Formula, Space group, System, Method, Work function φ [eV]
monoclinic CoCu2 (001), P2/m, 6.2 Å film, r2SCAN, 5.17
tetragonal Nb4SiBi2 (101), I4/mcm, 11.1 Å film, GAM, 3.80
hexagonal MgCu3Zn2 (10-10), P6_3/mmc, 10.8 Å film, HSE06, 4.11
tetragonal Zr4IrGa (100), I422, 16.5 Å film, HSE06, 3.27
hexagonal Ru4Rh3Ni (11-20), P-6m2, 6.7 Å film, r2SCAN, 4.38
Hf2ZrTiTe8, -, "neutral Hf vacancy in a sheet, 36-atom cell", HSE06, 5.51
tetragonal RuZn4 (110), I4/m, 4.4 Å film, PBEsol, 3.52
tetragonal CaNiCN (100), P4/nmm, 6.8 Å film, PBEsol, 3.00
TaNiAl2, -, "(110)-oriented slab, about 8 Å thick (on the ordered crystal's own axes), with Ti for the outermost Al", PBEsol, 4.46
monoclinic RhPt2Pd8 (001), C2/m, 11.8 Å film, HSE06, 4.94
tetragonal TaAl (110), I4_1/amd, 11.1 Å film, HSE03, 4.05
trigonal La2AgIn3 (11-20), P3m1, 9.8 Å film, r²SCAN+SOC, 3.67
Sc3GeS2, -, "(001)-oriented slab, about 11 Å thick ({110} on the underlying cubic axes), with Y for the outermost Sc", PBEsol, 2.45
tetragonal FeCoNi (110), P4/mmm, 5.2 Å film, r2SCAN, 4.52
orthorhombic Rh2Pt (100), Pnma, 10.8 Å film, r²SCAN+SOC, 4.69
GaSnBi, -, "(110)-oriented slab, about 12 Å thick, with In for the outermost Ga", optPBE-vdW, 4.07
tetragonal HfCo4As2 (100), P4_2/mnm, 10.4 Å film, PBEsol, 4.86
tetragonal Y4Sc3 (101), I4/mmm, 6.8 Å film, HSE06, 3.16
monoclinic Sc2Pt2Ga3Al (010), Cm, 4.2 Å film, r2SCAN, 4.33
Ba2LuWO6, Fm-3m, "(110) surface, 5.9 Å film", PBEsol, 3.41
Cu2P, Fm-3m, "(111) surface, 12.5 Å film", HSE06, 4.91
orthorhombic BaSr2Zn4 (100), Immm, 4.4 Å film, r²SCAN+SOC, 2.53
hexagonal Sc3Cu4Si2 (10-10), P-62m, 16.4 Å film, vdW-DF2, 3.84
CaPdBi, -, "(100) film, about 11 Å thick (on the ordered crystal's own axes), with In for the outermost Bi", PBEsol, 3.90